Computed values

InGaZnO4 in the amorphous state, O atom (bonded to 2 In and 1 Zn; 3.61 Å from the defect) at an O vacancy (charge +2; the missing O was bonded to 1 In, 1 Ga and 1 Zn; nearest metals In at 2.1 Å, Ga at 2.3 Å, Zn at 2.4 Å, In at 3.0 Å and In at 3.4 Å) by HSE06 on r2SCAN geometries (remark: such values missed their lab check; a learned potential made the glass) => ¹⁷O C_Q 4.91 MHz